Computed values

Fe3RuTa2 (space group P63/mmc, #194)
functional: DFT (r2SCAN)
E_form: -0.10 eV atom⁻¹

PdIrNb2 (space group P4/mmm, #123)
functional: PET-MAD-S 1.6 (machine-learned potential)
remark: without LO-TO splitting
top zone-centre optical mode: 237 cm^-1

Ga4SiGeTe2 (space group I-4, #82)
functional: hybrid DFT (HSE06)
V/N: 26.4 Å^3/atom

NiCdC2O6 (space group R-3, #148), platinum substituting for nickel, sublattice concentration 1/7
functional: DFT (PBEsol)
M_tot per cell: 12 μB
maximum spin magnetic moment on a single atom: 1.593 μB

Mn3RhTe8, neutral rhodium-on-manganese antisite in a sheet, 36-atom supercell
functional: HISS
M_tot per cell: 22.42 μB
maximum spin magnetic moment on a single atom: 3.868 μB

In2ZnTi (space group P4/mmm, #123), manganese substituting for titanium, 12.5% Mn-doped
functional: hybrid DFT (HSE06)
remark: doubtful: the cells may be in different spin or electronic states, so their differences needn't come from the stated change
density of states within about 0.4 eV of the Fermi energy: 0.277 states/eV per atom

1T-VSe2, molybdenum substituting for vanadium, sublattice concentration 1/9
functional: rVV10
remark: doubtful: the average over energy may be far from the value at the Fermi level itself, and can even change the other way
density of states within about 0.4 eV of the Fermi energy: 0.613 states/eV per atom

Al2Ga3In3P8 (space group Pm, #6)
functional: DSH
calculated maximum bandgap in the neighbourhood of the Fermi energy: 2.065 eV
calculated HOMO-LUMO gap: 2.065 eV

CoSc2As (space group Amm2, #38), (110) slab, film 7.8 angstroms in thickness
functional: DFT (r2SCAN)
average nearest-neighbour interatomic distance: 2.514 angstrom
slab thickness between the outermost nuclei: 6.729 angstrom
shortest nearest-neighbor distance: 2.366 angstrom

Zr2Hf3S8Te2 (space group Cm, #8)
functional: HSE06+D3
V/N: 25.1 Å^3/atom

Zn4AgLi3Pd4Ba4 (space group R3m, #160)
functional: DFT (r2SCAN)
E_form: -0.42 eV atom⁻¹

In3AgAu2Ca3 (space group P31m, #157), neutral gold-on-indium antisite, 27-atom supercell
functional: DFT (r2SCAN)
maximum atomic displacement in the host lattice: 0.141 angstrom

Mo3SeS3Te2 (space group Cm, #8)
functional: rVV10
E_form: -0.61 eV atom⁻¹

MoZr4HfN6 (space group Pm, #6)
functional: HSE12s
density of states within about 0.4 eV of the Fermi energy: 0.323 states/eV per atom

Zn8Ru3Y3 (space group C2/m, #12)
functional: r2SCAN+D3(BJ)
density of states within about 0.4 eV of the Fermi energy: 0.555 states/eV per atom

Al3CuY3 (space group P-1, #2), silicon substituting for aluminum (next to 2 Al), sublattice concentration 1/12
functional: DFT (r2SCAN)
energy of substitution: -1.08 eV

MgBa2H6 (space group Fm-3m, #225), (111) slab, film 4.6 angstroms in thickness
functional: DFT (r2SCAN)
VBM depth below vacuum: 4.12 eV

Pd6Ca2As3 (space group P-62m, #189), (10-10) slab, film 18.9 angstroms in thickness
functional: hybrid DFT (HSE06)
remark: doubtful: it includes the strain energy of another functional's geometry
surface energy σ: 0.88 J/m^2

zircon-type CrYO4, (110) slab, film 7.5 angstroms in thickness
functional: BLYP
density of states within about 0.2 eV of the Fermi energy: 0.503 states/eV per atom
spin polarization P close to the Fermi level: 99.10 %
maximum spin magnetic moment on a single atom: 1.598 μB

SnAgFrCl2F4 (space group C2, #5)
functional: DFT (PBEsol)
V/N: 25.3 Å^3/atom

NbW3S4Te4 (space group Pm), Cl substituting for S (site 2 of 4), 1 in 8
functional: optB88-vdW
density of states within about 0.4 eV of the Fermi energy: 0.321 states/eV per atom

CdCs2GeTe4 (space group I-42m, #121), (100) slab, film 13.5 angstroms in thickness
functional: DFT (r2SCAN)
VBM depth below vacuum: 5.29 eV

AlTa6Ge (space group Pm-3, #200), silicon substituting for aluminum, sublattice concentration 1/4
functional: DFT (PBEsol)
density of states within about 0.4 eV of the Fermi energy: 1.013 states/eV per atom

NiSc7I12 (space group R-3, #148), neutral missing scandium atom (10-fold site), 40-atom supercell, referenced to the pure elements
functional: hybrid DFT (HSE06)
remark: doubtful: it includes the strain energy of another functional's geometry
formation energy E_f: 2.13 eV

Co2BaSi2 (space group I4/mmm, #139), (100) slab, film 7.8 angstroms in thickness
functional: DFT-LDA
work function Φ: 2.54 eV

LaCN2F (space group P21/m, #11), (110) slab, film 12.6 angstroms in thickness
functional: HISS
calculated bandgap energy: 4.70 eV

V5S8 (space group C2/m), Ga substituting for S (site 2 of 3), 1 in 16
functional: DFT (r2SCAN)
unit-cell edge length a: 11.22 angstrom
lattice parameter b: 7.000 angstrom
lattice parameter c: 8.080 angstrom
average bond length at the dopant site (3 nearest neighbors): 2.542 angstrom
relative change in mean atomic volume: 4.660 %

RhPoAt (space group C2/m), sheet, 3 layers
functional: r2SCAN+D3(BJ)
VBM depth below vacuum: 4.47 eV

VNi5 (space group Cmmm)
functional: hybrid DFT (HSE06)
calculated bandgap energy: 0.00 eV

RuFrF6 (space group R-3m, #166), neutral fluorine self-interstitial, 24-atom supercell
functional: hybrid DFT (HSE06)
maximum atomic displacement in the host lattice: 0.567 angstrom

elpasolite-type K2LiFeF6 (space group Fm-3m), Br substituting for F, 1 in 24
functional: PBEsol+DMFT
maximum long-time d-shell magnetic moment in the paramagnetic phase: 4.812 μB
largest instantaneous d-shell magnetic moment: 4.830 μB

PdMnNb2 (space group P4/mmm, #123), (110) slab, film 6.1 angstroms in thickness
functional: hybrid DFT (HSE06)
calculated bandgap energy: 0.00 eV